Simulation summary

Na3Ba7Pd2 (Cmmm, no. 65) | DFT-r2SCAN | minimum Ba–Pd interatomic distance 3.09 Å | shortest Na–Na bond length 4.27 Å | minimum Na–Ba interatomic distance 4.30 Å
La2RuGe2 (C2/m) | DFT-r2SCAN | avg. Bader charge (La) 1.30 e | avg. Bader charge (Ru) -0.79 e | avg. Bader charge (Ge) -0.91 e
Ca7Sn2GeN2 (Cmmm, no. 65) | DFT-r2SCAN | absorption cross section per particle volume (C_abs/V) for a small sphere immersed in water, 400 to 700 nm 12 μm²/μm³ | absorption cross section per particle volume (C_abs/V) for a small sphere immersed in water, 700 to 1350 nm 3.6 μm²/μm³
KCo3Fe(PO4)3 (Pnnm, no. 58) | r2SCAN+U | cell volume per atom 12 A^3/atom
C2H5FeN2O2S (P2_1/c, no. 14) | r2SCAN+rVV10 shifted to the HSE06 gap | static refractive index n(0) 2.09 | high-frequency dielectric constant 4.35 | optical constant n at 589 nm 2.21 | static electronic birefringence 0.518 | birefringence at 589 nm 0.613 | constringence 10
Cu3TiO4 (P2/m, no. 10) | r2SCAN+U | cell volume per atom 11 A^3/atom
Ac2P3N7 (C2/c, no. 15) | DFT-r2SCAN | avg. Bader charge (Ac) 2.21 e | avg. Bader charge (P) 3.54 e | avg. Bader charge (N) -2.15 e
ZrNbCr (Imma, no. 74) | DFT-r2SCAN | EFG Vzz (Zr) -1.63 ×10²¹ V/m² | quadrupole asymmetry parameter for zirconium 0.41 | absolute value of eQV_zz/h at the zirconium nucleus 6.95 MHz | highest nuclear quadrupole resonance frequency of zirconium 2.02 MHz | EFG Vzz (Nb) -4.03 ×10²¹ V/m² | quadrupole asymmetry parameter for niobium 0.98
RhPd6Zn5 (Cmmm, no. 65) | DFT-r2SCAN | average Bader volume of Rh 15.7 Å3 | average Bader volume of Pd 16.3 Å3 | average Bader volume of Zn 11.1 Å3
Ba8PtN2 (C2/m, no. 12) | r2SCAN+rVV10 | modulus of hydrostatic compression 7.4 GPa
Mg3PtAl3Ge2 (P-62m, no. 189) | DFT-r2SCAN | DOS at EF with SOC 0.18 per eV per atom
CaSc2SiN4 (Cmcm) | DFT-r2SCAN | first-order pressure coefficient of the electronic gap -3.4 meV/GPa | theoretical band gap volume deformation potential 0.60 eV | theoretical aV (lowest direct gap) 0.73 eV | modulus of hydrostatic compression 174 GPa
Li2PuZr2Se6 (C2/m, no. 12) | DFT-r2SCAN | Pu 6d PDOS at EF (states/eV/Pu atom) 0.23 | Pu 5f PDOS at EF (states/eV/Pu atom) 1.63 | Zr 4d PDOS at EF (states/eV/Zr atom) 0.76 | Se 4p PDOS at EF (states/eV/Se atom) 0.055
Nb2CuZn (P4/mmm, no. 123) | DFT-r2SCAN | (ρλ)_max (worst transport axis) 13.5 ×10⁻¹⁶ Ω m²
KCuMnCl5 (C2/c, no. 15) | r2SCAN+U+rVV10 | number of electrons in occupied 3p states per Cl atom 5.6 | Cl 3p-band center vs. VBM (occupied states) -2.77 eV
Cr2TiO5 (Cmcm) | r2SCAN+U | average electron effective mass 2.40 m₀